DFT results

Crystal; Space group; Case; Method; IP [eV]
Li2CdGeS4; Pmn21; (010) surface, 13.6 Å film; HSEsol; 6.77